polar o-phase (Pca21) ZrO2 (110) film with 8 layers of metal ions and vacuum on both sides, polar axis c, with 1 NH3 taken up on each face per 37 Å² cell by r2SCAN+rVV10 (remark: not checked against measurements; sensitive to the arrangement of H) -> absolute difference in E_vac between the top and bottom surfaces 0.00 eV, IP − IP_bare (each from the bulk valence band edge and averaged over both faces) 0.01 eV
monoclinic P21/c ZrO2 co-doped with Y (12.5%) and W (6.25%) on the cation sublattice, stress-free, one quasi-random Zr26Y4W2O64 cell by r2SCAN+rVV10 -> average transverse effective charge Z*_T of Y 4.01 e, average transverse effective charge Z*_T of Zr 5.32 e, average transverse effective charge Z*_T of W 6.78 e, average transverse effective charge Z*_T of O -2.62 e
interstitial H atom close to the interface of HfO2/SiO2 with Si0.75Ge0.25(001) pseudomorphically strained to Si, 0.4 Å into the Si0.75Ge0.25 from interface 4, the lower (001) face of Si0.75Ge0.25 against SiO2, bonded to 2 Si at charge +1, bonded to 1 Si at charge -1 by HISS (remark: one site in one model; the same calculation in HSE06 missed its lab check) -> trap energy E_T − E_V for the +1/-1 transition, with respect to the Si0.75Ge0.25 valence band 0.65 eV
gaseous Zr(OiPr)4 by PBE0-D3(BJ) -> electric dipole moment 0.30 D, highest occupied molecular orbital eigenvalue, ε_HOMO -7.37 eV, calculated HOMO/LUMO gap, ΔE_H-L 7.09 eV, zero-point vibrational energy (ZPVE) 1026.6 kJ/mol, standard absolute molar entropy, 298 K 734 J/(mol K), wavenumber of the strongest IR-active mode in the harmonic approximation 1203 cm^-1
CH4 adsorbed on a freestanding MoS2 monolayer with one S vacancy per 16 top-layer S sites, coverage 0.72 per nm², intact by r2SCAN+rVV10 -> d_min(H_ads···S_surf), nonbonded 3.06 Å, largest change in C-H bond length on adsorption 0.002 Å
(111) face of TiN with a full O adlayer, one-third H-capped, occupying the positions of the missing next N layer, O atom (in O2; bonded to O, and to Ti of the surface; one of 2 alike) of reacted O3 (split into O (on Ti) and O2 (on Ti)), coverage 1.08 per nm² by RPBE ΔSCF on r2SCAN+rVV10 geometries (remark: not checked against measurements; an idealized termination; other products may be lower) -> ΔBE(O 1s) relative to O-bonded O in O3 gas, after adding the adsorbate-free surface work function Φ -6.83 eV
cubic BAs in F-43m, substitutional La on the B site (LaB), neutral, La relaxed off the site, 1e20 defects/cm³ by r2SCAN + T-matrix and Boltzmann transport (remark: this method missed its lab check; rough, as an atom is too loosely held to be harmonic; its structure depends on the supercell's size) -> κ_L (300 K, boundary MFP 20 nm) 15.1 W m-1 K-1, κ_L (300 K, boundary MFP 100 nm) 30.9 W m-1 K-1, κ_L (300 K, boundary MFP 1000 nm) 45.9 W m-1 K-1
[Ga(CH5N)(H2O)5]3+ (solvent: water), octahedral, singlet, ligand bound by 1 amine N; ligand, in any protonation state: methylamine by ωB97M-V/SMD//B3LYP-D4 with no outer waters -> IAO charge on Ga 1.40 e, intrinsic atomic orbital charge on the methylamine ligand 0.35 e, mean IAO fragment charge per aquo ligand 0.25 e, intrinsic atomic orbital (IAO) charge of the most positive hydrogen 0.457 e
wurtzite GaN, interstitial Ta (Ta_i), in the lowest form on its migration path by GGA-PBEsol (remark: a rival form or path lies close; not checked against measurements) -> charge-state +2 relaxation volume, Fermi level pinned to the valence band edge 22.7 Å³, relaxation volume ΔV_rel of the +2 charge state, Fermi energy at the conduction band edge 33.9 Å³
WSi2 in I4/mmm, C11b structure, under a constant hydrostatic pressure of 8 GPa, in tension along [100], other stresses relaxed, stress and strain counted from the hydrostatic state by GGA-PBEsol (remark: not checked against measurements; in r2SCAN an instability sets in before the peak) -> ideal tensile strength (ITS, first local maximum in true stress) 39.6 GPa, ε_eng at peak tensile stress 14.4 %
ZrSb in P213, r2SCAN structure by r2SCAN + Boltzmann transport with a constant mean free path (remark: this method missed its lab check; the mean Hall coefficient's sign depends on the scattering that is assumed; the bands' parts of the mean Hall coefficient nearly cancel, so unequal scattering could change even its sign) -> 295 K ordinary Hall coeff. (low field, − for electrons, + for holes) 0.954 ×10⁻¹⁰ m³/C
SiH3N(CH3)2* on the Si-terminated hexagonal MoSi2(10-11) surface by optB88-vdW//rev-vdW-DF2 (remark: the same calculation in rev-vdW-DF2 missed its lab check on binding energies) -> harmonic ΔG_ads at 200 °C, 10 Pa 0.58 eV, harmonic ΔG_ads at 300 °C, 10 Pa 0.84 eV, harmonic ΔG_ads at 400 °C, 10 Pa 1.10 eV
the intrinsic stacking fault on (111) in a random fcc Au0.917Pd0.083 alloy, without segregation by PBEsol on r2SCAN geometries (remark: the same calculation in r2SCAN missed its lab check) -> stacking fault energy 52.0 mJ/m²
ScAl7N8 in Cm, interstitial Ta (Ta_i), an ordered alloy, with the pure elements as reservoirs by HSE (remark: a lower state may be missing; an unsure finite-size correction; a hybrid suits this metal reservoir poorly; not checked against measurements) -> defect formation energy ΔH_D,q (q = +5, E_F = E_V) -4.16 eV
barium-doped tetragonal Hf0.5Zr0.5O2 (space group P42/nmc) with Ba on 3.12% of its cation sites and compensating vacancies on 1.56% of its O sites, clamped to the polar phase's (111) plane at +3% biaxial strain, in its own lowest orientation, one quasi-random Zr16Hf15BaO63 cell by GGA-PBEsol (remark: not checked against measurements; the tetragonal cell is distorted, and is tetragonal only on average) -> direction-averaged optical permittivity 5.28
single Rh atom on free-standing monolayer 1H-MoS2 with a V_MoS3 vacancy complex (one Mo and three neighbouring S, cut from the upper face), at the transition state for passing through by r2SCAN+rVV10 (remark: the top is a crossing of two electronic states) -> distortion energy of the sheet 1.47 eV
Ga2O3 with an amorphous structure, O atom (neighbours Ga at 1.78 Å (which has 4 O), Ga at 1.78 Å (4 O); 3.63 Å from the defect) at an O vacancy (charge 0; the missing O was bonded to 3 Ga; nearest metals Ga at 1.3 Å, Ga at 1.7 Å, Ga at 2.4 Å, Ga at 3.3 Å and Ga at 3.7 Å) by r2SCAN ΔSCF (remark: not checked against measurements; a learned potential made the glass) -> XPS chemical shift ΔE_b of the O 1s level relative to its mean in the defect-free film -0.90 eV
Sn-O bond-breaking step in wet etching of SnO2 (modeled by the Sn(OH)2F-OSn(OH)3 cluster) by liquid water, 3 further explicit waters, in pure water, hydrolysis by ωB97M-V/SMD//B3LYP-D4 (remark: this method missed its lab check; the metal has fewer neighbors than in many solids, so may react far more easily than its film; the metal may hold too few waters; ωB97M-V's barriers on metals are below measured ones; forms with a further bridge, which can be much lower, were left out) -> activation free energy at 25 °C (largest rise from the reactants or any earlier minimum) 44.4 kJ/mol, log10 of the pseudo-first-order Eyring rate constant per bond in s⁻¹ at 25 °C in pure water 5.0
LaRh2P2 in P4/nmm, r2SCAN structure by r2SCAN + spin-orbit coupling + Boltzmann transport with a constant mean free path (remark: not checked against measurements) -> orbital magnetoresistance with the field perpendicular to the current (three-axis average, field × mean free path = 100 T nm) 1.5 %, orbital magnetoresistance with the field perpendicular to the current (three-axis average, field × mean free path = 1000 T nm) 44 %, ordinary (orbital) longitudinal magnetoresistance averaged over three axes at a field–mean-free-path product of 100 T nm 0.62 %, ordinary (orbital) longitudinal magnetoresistance averaged over three axes at a field–mean-free-path product of 1000 T nm 11 %
gaseous Al(iBu)2, name: diisobutylaluminium by ωB97M-V without VV10//ωB97X-D3(BJ) (remark: not checked against measurements) -> average static electronic dipole polarizability 21.5 Å³
prereaction complex for the ligand exchange MoBr4(g) + AlH(CH3)2(g) → MoHBr3(g) + Al(CH3)2Br(g), triplet by ωB97M-V//ωB97X-D3(BJ) (remark: not checked against measurements) -> ΔH(298 K) relative to separated reactants -40.9 kJ/mol
the reaction CH3F* → CH3* + F* on Ru/Si-terminated CsCl-type RuSi(110) by rev-vdW-DF2 (remark: this method missed its lab check) -> E_a from the adsorbed reactant 1.04 eV, apparent activation energy relative to the gas-phase reactant 0.83 eV
amorphous In-Ga-Zn oxide (In:Ga:Zn = 3:1:1), In atom (bonded to 6 O at 2.08 to 2.35 Å), defect-free, quenched sample 4 by r²SCAN (remark: such values missed their lab check, which had only other elements; a learned potential made the glass; the sign means little, as η is near 1) -> C_Q(¹¹⁵In) 186 MHz, EFG tensor asymmetry 0.96
O-site F in amorphous In-Ga mixed oxide ([In]:[Ga] = 1:1), at an O site originally bonded to Ga at 1.84 Å, Ga at 1.86 Å, In at 2.08 Å, Fermi level at the conduction band minimum, against ½F2 and ½O2 by DD-PBE0 (remark: a learned potential made the glass; not checked against measurements; one site in one model; includes a lasting rearrangement of the glass) -> formation energy at charge -1 1.31 eV
amorphous SiO2 with 4.1 OH per nm², band of the O-C stretch of CH3 bonded to O (mixed with the bend of OH bonded to Si; skeletal bend at Si bonded to C and three O; 2 modes per cell) at the reacting site after the step O-H* + Si(nPr)(OMe)3 → O-Si(nPr)(OMe)2* + MeOH, 1.5 nm² cell by rev-vdW-DF2 (remark: one small patch, and a learned potential made the glass; the product may have lower forms) -> mean length of the bonds involved in the stretch 1.444 Å
Ti solute at the Σ3 (112)[1-10] STGB in fcc Al, substituting for Al 2.9 Å from the boundary plane, one solute atom per 0.78 nm² by r²SCAN (remark: this method missed its lab check; may depend on the cell's size) -> ΔE_seg (bulk Al substitutional reference, negative = exothermic segregation) -0.07 eV
diamond cubic Si in Fd-3m, Pt on Si's site next to interstitial H, charge 0, spin 1/2, about Cs symmetry, nucleus: Si with 4 Si at 2.35 to 2.36 Å, 3.95 Å from the atom with the most spin, mean of 2 alike by HSE -> spin density integrated over the atom's Voronoi cell 0.021 electrons, s-orbital spin population in the atom's PAW sphere 0.002 electrons, integrated p spin density inside the atomic PAW sphere 0.009 electrons
Al/F co-substituted polar orthorhombic ZrO2, Al at 3.12% of the cation sublattice and F at 1.56% of the anion sublattice, stress-free, one quasi-random Zr31AlO63F cell by r2SCAN+rVV10 (remark: not checked against measurements) -> direction-averaged optical permittivity 4.97
electron-impact cracking of MoF4Cl gas to MoF4⁺ + Cl + 2e⁻ by r2SCAN-D4//ωB97X-D3(BJ) (remark: not checked against measurements) -> thermodynamic energy threshold E_thr at 0 K 12.20 eV
an adlayer of CN on Mo(111), 1.2 nm² cell by optB88-vdW//rev-vdW-DF2 -> adlayer formation energy per adsorbate at 0.8 nm⁻², from CH4(g), NH3(g) and H2(g) 0.65 eV, adlayer formation energy per adsorbate at 3.3 nm⁻², from CH4(g), NH3(g) and H2(g) 0.51 eV, adlayer formation energy per adsorbate at 5.8 nm⁻², from CH4(g), NH3(g) and H2(g) 0.74 eV, adlayer formation energy per adsorbate at 7.5 nm⁻², from CH4(g), NH3(g) and H2(g) 0.84 eV, adlayer formation energy per adsorbate at 9.2 nm⁻², from CH4(g), NH3(g) and H2(g) 1.14 eV
a-TiO2 (4.1 OH/nm²), reaction O-H* + TiCl4 → O-TiCl3* + HCl at a full inhibitor layer of aniline (bound by aniline + OH* → C6H6N* + H2O; 2.7 per nm²), less one molecule per cell,, 1.46 nm² cell by optB88-vdW//r2SCAN+rVV10 (remark: not checked against measurements; one patch of a glass that a learned potential made) -> apparent activation energy relative to the separated reactants -1.02 eV, reaction barrier from the adsorbed state 0.95 eV, transition-state energy difference between the inhibited and uninhibited surfaces (inhibited − uninhibited, each at its best site) -0.02 eV, reaction energy from the separated reactants to the adsorbed products -1.27 eV, ΔE_rxn (separated reactants → separated products) -0.86 eV
H2O2 + Ge(SiH3)(OSiH3)3 reaction yielding H2O + Ge(OSiH3)4 in water, undissociated molecules at 1 mol/L in pure water, no explicit solvent by DLPNO-CCSD(T)/CBS//B3LYP-D4 plus ωB97M-V/SMD solvation (remark: checked against only a few measurements) -> reaction Gibbs energy Δ_rG at 25 °C -442.5 kJ/mol